[r2SCAN] amorphous mixed oxide of indium, gallium and zinc in the atomic proportions 1:3:2, O atom (bonded to 2 In and 1 Ga; 3.03 Å from the defect) at interstitial H (charge +1; as a hydroxyl; nearest metals Ga at 2.4 Å, Ga at 2.5 Å, Ga at 2.5 Å, Ga at 2.7 Å and In at 3.2 Å) (remark: not checked against measurements; a learned potential made the glass; without the cell's charged background, about 0.2 eV higher per unit of positive charge; with the core hole its sign may differ): initial-state ΔBE(O 1s) vs. the O mean in the defect-free film = 0.17 eV, ΔEB(O 1s, initial state) with respect to the same site in the defect-free cell = 0.15 eV
[ωB97M-V//ωB97X-D3(BJ)] gas-phase ion-pair formation e⁻ + SnMe3(O2CH) → SnMe2(O2CH)⁺ + CH3⁻ + e⁻ (remark: not checked against measurements): Eth (thermochemical, 0 K) = 9.07 eV
[RPBE on rescaled r2SCAN geometries] nickel monosilicide (NiSi) (Pnma), substrate-free layer, 1.28 nm thick, parallel to the (100) plane, 20 atomic layers, both faces Si-terminated and cut 0.87 Å above the next Ni layer: Fermi-level DOS per atom = 0.477 states/(eV atom)
[PBE0-D3(BJ)//ωB97X-D3(BJ)] gaseous Ir(C2H4), name: (ethylene)iridium (remark: not checked against measurements): vertical IE = 7.48 eV, adiabatic ionization potential = 7.48 eV, vertical electron affinity = 0.58 eV
[r2SCAN] carbon impurity at the CSL Σ9 (114)[1-10] symmetric tilt boundary in fcc copper, one solute atom per 1.08 nm² (remark: not checked against measurements; the fracture surfaces are metastable): FS segregation energy with the solute in its most stable site on either fracture surface, interstitial site in bulk Cu as zero (negative = bound) = -1.09 eV
[binary-encounter-Bethe (BEB) theory on Hartree-Fock orbitals with an ωB97M-V threshold] gaseous Sc(SiH3)3, name: tris(silyl)scandium (remark: not checked against measurements; Hartree-Fock's electronic state may differ from DFT's): total electron-impact ionization cross section at 70 eV = 18.1 Å², total electron-impact ionization cross section at 100 eV = 16.6 Å², total electron-impact ionization cross section at 200 eV = 12.2 Å², total electron-impact ionization cross section at 500 eV = 6.74 Å², total electron-impact ionization cross section at 1000 eV = 3.99 Å²
[PBEsol ΔSCF on r2SCAN geometries] zinc-blende SiGe (F-43m), P on Ge's site next to a vacancy of Si, an ordered alloy, charge +1, atom: Si with 1 P at 2.29 Å and 3 Ge at 2.39 to 2.42 Å, 2.3 Å from the defect (remark: such values missed their lab check; one k-point can split like atoms by about 0.3 eV; the frozen core may make Si's shifts 10 to 20% too large): ΔEB(Si 2p) relative to the perfect crystal = 0.38 eV
[r2SCAN-D4//PBE0-D3(BJ)] the gas-phase reaction MgCp(OH) → MgCp + OH (remark: not checked against measurements): reaction enthalpy for bond cleavage at 298 K = 436.6 kJ mol⁻¹